{"formula": "wurtzite Al0.75Sc0.25N with 12.5% B on the cation sublattice", "case": "σ = 0, monodomain, single SQS configuration, Al30Sc12B6N48", "xc": "HSE", "remark": "the same calculation in r2SCAN+rVV10 missed its lab check", "d33 [pm/V]": 20.4, "d31 [pm/V]": -7.2, "d15 [pm/V]": -2.0, "d33,f with in-plane substrate clamping, along c [pm/V]": 12.29}
{"formula": "charge-compensated Y/Sc co-doped polar orthorhombic HfO2 (Pca2_1) with Y on 6.25% and Sc on 6.25% of cation sites and vacancies on 3.12% of O sites", "case": "fully relaxed (zero stress), one Hf28Y2Sc2O62 SQS realization, single ferroelectric domain, Voigt axes 1 ∥ long lattice vector and 3 ∥ P counted from fluorite", "xc": "r²SCAN", "remark": "not checked against measurements", "d33 [pm/V]": -1.2, "d31 [pm/V]": -2.0, "d32 [pm/V]": -2.0, "d15 [pm/V]": -1.4, "d24 [pm/V]": 7.0, "d33,f with in-plane substrate clamping, along c [pm/V]": -2.43}
{"formula": "wz-ZnO with Mg on 25% of all cation sites, ordered into alternate cation layers along c", "case": "monodomain state, Zn36Mg12O48 cell at its equilibrium lattice parameters", "xc": "r2SCAN+rVV10", "remark": "this method missed its lab check", "d33 [pm/V]": 14.2, "d31 [pm/V]": -6.6, "d15 [pm/V]": -12.2, "d33,f with in-plane substrate clamping, along c [pm/V]": 6.93}
{"formula": "wurtzite-type Al0.75Sc0.25N substituted with magnesium on 12.5% of the cation sites and compensating nitrogen vacancies on 4.17% of the nitrogen sites", "case": "σ = 0, monodomain, single SQS configuration, Al30Sc12Mg6N46", "xc": "r2SCAN+rVV10", "remark": "this method missed its lab check", "d33 [pm/V]": 24.4, "d31 [pm/V]": -8.5, "d15 [pm/V]": -2.5, "d33,f with in-plane substrate clamping, along c [pm/V]": 13.80}
{"formula": "Lu-doped polar orthorhombic Hf0.5Zr0.5O2 (Pca2₁) with Lu on 18.8% of cation sites and charge-compensating vacancies on 4.69% of O sites", "case": "fully relaxed (zero stress), one Hf13Zr13Lu6O61 SQS realization, single ferroelectric domain, Voigt axes 1 ∥ long lattice vector and 3 ∥ P counted from fluorite", "xc": "r²SCAN", "remark": "not checked against measurements; the polar phase is strongly distorted", "d33 [pm/V]": -0.5, "d31 [pm/V]": 0.4, "d32 [pm/V]": -1.6, "d15 [pm/V]": 2.7, "d24 [pm/V]": 10.7, "d33,f with in-plane substrate clamping, along c [pm/V]": -0.87}
{"formula": "wurtzite Al0.75Sc0.25N with Ca on 6.25% of the cation sites and compensating vacancies on 2.08% of the N sites", "case": "stress-free, one quasi-random Al33Sc12Ca3N47 cell, single domain", "xc": "LDA", "remark": "the same calculation in r2SCAN+rVV10 missed its lab check", "d33 [pm/V]": 24.1, "d31 [pm/V]": -8.9, "d15 [pm/V]": -3.9, "d33,f with in-plane substrate clamping, along c [pm/V]": 13.36}
{"formula": "oxygen-deficient ferroelectric o-phase Hf0.5Zr0.5O2 (Pca2_1), uncompensated, O-site vacancy fraction 4.69%", "case": "fully relaxed (zero stress), one Hf16Zr16O61 SQS realization, single ferroelectric domain, Voigt axes 1 ∥ long lattice vector and 3 ∥ P counted from fluorite", "xc": "r²SCAN", "remark": "not checked against measurements", "d33 [pm/V]": -4.0, "d31 [pm/V]": -2.2, "d32 [pm/V]": -1.9, "d15 [pm/V]": -2.6, "d24 [pm/V]": 7.4, "d33,f with in-plane substrate clamping, along c [pm/V]": -5.33}
{"formula": "polar orthorhombic (Pca21) ZrO2 with Se on 1.56% of the anion sites", "case": "mechanically free, Zr32O63Se cell, monodomain, long axis as 1, polarization as 3, sign of P taken from the fluorite reference", "xc": "GGA-PBEsol", "remark": "not checked against measurements", "d33 [pm/V]": -2.7, "d31 [pm/V]": -2.3, "d32 [pm/V]": -3.3, "d15 [pm/V]": -3.3, "d24 [pm/V]": 10.5, "d33,f with in-plane substrate clamping, along c [pm/V]": -4.53}